Simulation summary

## a-InGaZnO₄ at a low density of 5.24 g/cm³, Ga atom (bonded to 4 O; 3.24 Å from the defect) at interstitial H (charge -1; as a hydroxyl; nearest metals Zn at 2.4 Å, In at 2.6 Å, In at 3.0 Å, Ga at 3.2 Å and Ga at 3.2 Å)
DFT (r2SCAN) results
remark: such values missed their lab check; a learned potential made the glass; metals trap two of the electrons, and in HSE06 such forms are almost never as stable as charge +1; includes a lasting rearrangement of the glass
gallium-71 quadrupolar coupling C_Q: 15.0 MHz
η (EFG): 0.57